Computed values

formula  space group  case  functional  result
silver tin selenide (AgSn2Se3)  Immm, no. 71  (010) face, 11.4 Å thick  r²SCAN  density of states within about 0.2 eV of the Fermi level 0.282 states/eV per atom
K2NiF4-type Ca2SiO4  I4/mmm  (100) surface, 7.1 Å film  HSE  mean distance to the nearest neighbour 1.924 Å; distance between the film's outermost nuclei 5.721 Å; shortest distance between two atoms 1.724 Å